DFT results

Task: estimate the PET-OMat-S (machine-learned potential) result for Cd2CoPtN (P4/mmm).
Answer: volume per atom 15.7 Å³/atom

Q: What does HSE06 give for KTaN2 (Fd-3m)?
A: The volume per atom is 21.5 Å³/atom.

Q: What does PBEsol give for triclinic ordered Zn0.5Hg0.5AsP (P1) (ordered, space group C2, 67% unlike pairs)?
A: The density of electronic states g(E) within roughly 0.4 eV on either side of the Fermi level is 0.076 states/eV per atom.

Q: What does r2SCAN give for tetragonal AuV (P4/mmm) (remark: doubtful)?
A: The length of lattice vector a is 2.724 angstrom, the c lattice constant is 4.100 angstrom, the mean nearest-neighbor separation is 2.724 angstrom and the shortest Au nearest-neighbour distance is 2.724 angstrom.